Simulation summary

Q: What does PBEsol give for tetragonal MgIrZn intermetallic (space group I4mm)?
A: The Debye temperature from elastic wave velocities is 333.1 K.